First-principles data

Task: estimate the rev-vdW-DF2 result for the PbSnSSe (11-20) surface (No. 160) (6.3 Å film) (remark: doubtful: it includes the strain energy of another functional's geometry).
Answer: γ_surf 0.57 J/m2